Calculations on Ge2Si3C5 [#160] with HSE06@PBE yield a calculated largest eigenvalue gap in the neighborhood of the Fermi level of 0.993 eV and a calculated energy gap between occupied and unoccupied states of 0.993 eV.
Calculations on the (100) surface plane of SiGe [#12] (12.8 Å film, hydrogen-capped) with DFT-LDA yield a conduction band minimum below the vacuum level of 3.86 eV.
With GGA-PBEsol, we obtain for the (001) surface plane of tetrarooseveltite (BiAsO4) (8.7 Å film) a mean distance to the closest neighbouring atom of 1.835 angstrom, a slab thickness between the outermost nuclei of 7.577 angstrom and a minimum nearest-neighbour distance of 1.698 angstrom.
With SevenNet-l3i5 (machine-learned potential), we obtain for ScAl3O6 [#146] a ΔEf of -3.10 eV per atom.
With RPBE, we obtain for a (010) surface slab of WMoSi4 (about 8 Å thick ({001} on the underlying tetragonal axes), with Ge for the outermost Si) a calculated Eg of 0.00 eV.
With GGA-PBE, we obtain for a neutral Mg vacancy in rutile MgF2 (24-atom cell) (remark: doubtful: the cell, or its vacuum, may be too small for this result) a calculated largest eigenvalue gap in the neighborhood of the Fermi level of 7.131 eV. Experiment gives undoped MgF2 (P42/mnm) an optical gap of 11.8 eV (single crystal, approximate one-photon absorption edge).
Calculations on Sb at the Te position in a sheet of GaTe (1 in 18) with HSE (remark: doubtful) yield a net μ_spin per cell of 1 Bohr magnetons.
With TASK, we obtain for cubic double perovskite Ba2CaMoO6 (remark: doubtful) a mh* (harmonic average over directions) of 1.846 m_0.
Calculations on a neutral Li vacancy (6-fold site) in Li4AgF5 [#12] (30-atom cell, from the pure elements) with GGA-PBE (remark: doubtful: it includes the strain energy of another functional's geometry) yield a ΔEf of 4.76 eV.
Calculations on Sb at the Te position in α-GeTe [#160] (1 in 16) with GGA-PBEsol yield a cell length a of 4.133 angstrom, a lattice constant c of 10.44 angstrom, an avg. dopant–NN distance (6 neighbors) of 2.888 angstrom and a change in average atomic volume of -1.183 %.
Calculations on a 2D sheet of BiSbSeTe2 [#160] (2 layers) with optB88-vdW yield a cleavage energy of 0.36 J m⁻².
Calculations on SiC3 [#9] with PET-OMat-S (machine-learned potential) yield a ΔE_mix vs. Ia-3 Si and Ia-3 C of 69.81 meV per atom.